Formula & Space group & measured & Method & Formation energy from the elements [eV atom⁻¹] \\
\hline
ZrI2 & C2/m & ZrI2 (phase not stated): formation enthalpy -259 kJ/mol (298 K) & r²SCAN+D3 & -1.02 \\
Mo$_{4}$Ni$_{5}$Si$_{3}$ & P2/m & - & DFT (r2SCAN) & -0.43 \\